Calculated properties

r2SCAN+rVV10 predicts that a freestanding sheet of ordered HfS1.5Se0.5 has an ionization potential of 6.39 eV.
rMS-RPBEl gives a neutral Mo-on-Se antisite (MoSe) (site 3 of 4) in a sheet of WMo3Se4Te4 (72 atoms per supercell) (remark: doubtful) an ionization potential of 4.70 eV.